Calculated properties

formula & symmetry & case & method & result \\
\hline
Al$_{2}$Se$_{5}$ & #87 & biaxially strained by +1% in the (001) plane & r2SCAN+D3(BJ)-ATM & mean atomic volume 24.8 Å^3/atom \\
As$_{2}$In$_{5}$P$_{2}$Sb & #44 & - & r2SCAN meta-GGA & lowest ω$_{opt}$(Γ) (< 0 if imaginary) 40.86 1/cm; lattice thermal conductivity at 300 K, averaged over x, y and z 13.93 W/m-K; average κ$_{L}$ at 300 K (isotopically pure) 13.97 W/m-K \\